First-principles data

## intermetallic Zr₄ZnGa (I422, no. 97)
DFT (PBEsol) results
formation energy: -0.35 eV/atom

## lead silicide Pb₅Si₃ (Amm2, no. 38)
HSE06 hybrid DFT results
formation energy: 0.40 eV/atom

## Ag2HgSiSe3Te (Cm)
optB86b-vdW results
remark: doubtful: it includes the strain energy of another functional's geometry
formation energy: -0.14 eV/atom

## cadmium zinc telluride CdZn₂Te₃ (Cc, no. 9)
PET-OMat-S (machine-learned potential) results
formation energy: -0.47 eV/atom